BaPdO3 [P63mc] by PBEsol+U → elastic constant C44 11.82 GPa, highest Γ-point phonon frequency of the simulation cell 600.3 cm⁻¹, νH 0.321, polycrystalline longitudinal sound velocity 4.040 km/s, shear sound speed (polycrystalline) 2.072 km/s, θD^el 281.4 K
Ca4Zn [I4/mmm] by PET-OMAD-S (machine-learned potential) → elastic constant C44 16.18 GPa, νH 0.243, polycrystalline longitudinal sound velocity 4.228 km/s, shear sound speed (polycrystalline) 2.464 km/s, θD^el 252.3 K
TiPdNiAl [No. 216] by DFT-PBEsol → elastic constant C44 78.05 GPa, νH 0.381, polycrystalline longitudinal sound velocity 5.700 km/s, shear sound speed (polycrystalline) 2.500 km/s, θD^el 351.8 K
VAuGa₂ [No. 123] by DFT-PBEsol → elastic constant C44 -6.91 GPa, free-carrier plasma energy averaged over all directions 3.989 eV, ħω_p,ab 4.195 eV, free-carrier plasma energy in the c direction 3.541 eV, direction-averaged ρλ 16.34 10⁻¹⁶ Ω m², (ρλ)_ab 14.58 10⁻¹⁶ Ω m²
NaAlS₂ [No. 122] by PET-OMAD-S (machine-learned potential) → elastic constant C44 21.34 GPa, νH 0.320, polycrystalline longitudinal sound velocity 4.980 km/s, shear sound speed (polycrystalline) 2.560 km/s, θD^el 303.2 K
CrNi₅ [No. 189] by MEAM (force field) → elastic constant C44 62.82 GPa, νH 0.311, polycrystalline longitudinal sound velocity 5.821 km/s, shear sound speed (polycrystalline) 3.050 km/s, θD^el 455.8 K
PtIrSi [No. 216] by DFT-r2SCAN → elastic constant C44 67.24 GPa, νH 0.330, polycrystalline longitudinal sound velocity 5.052 km/s, shear sound speed (polycrystalline) 2.544 km/s, θD^el 344.5 K
Cs₂LiAlH₆ [No. 164] by PET-MAD-S 1.6 (machine-learned potential) → elastic constant C44 7.64 GPa, highest Γ-point phonon frequency of the simulation cell 1468 cm⁻¹, νH 0.229, polycrystalline longitudinal sound velocity 3.234 km/s, shear sound speed (polycrystalline) 1.918 km/s, θD^el 249.6 K
Cd3Zn2SeTe4 [R3m] by PET-OMat-S (machine-learned potential) → elastic constant C44 14.11 GPa, νH 0.320, polycrystalline longitudinal sound velocity 3.307 km/s, shear sound speed (polycrystalline) 1.702 km/s, θD^el 178.2 K
In₃AuP₄ [No. 121] by PET-OMAD-S (machine-learned potential) (remark: doubtful: the cell is unstable against strain in DFT) → elastic constant C44 16.27 GPa, νH 0.423
SrLaAg₂Sn₂ [No. 164] by SevenNet-l3i5 (machine-learned potential) → elastic constant C44 15.53 GPa, νH 0.321, polycrystalline longitudinal sound velocity 3.247 km/s, shear sound speed (polycrystalline) 1.666 km/s, θD^el 182.5 K
W₃Cr₅ [No. 123] by PET-OMat-S (machine-learned potential) → elastic constant C44 98.29 GPa, νH 0.302, polycrystalline longitudinal sound velocity 5.684 km/s, shear sound speed (polycrystalline) 3.029 km/s, θD^el 424.7 K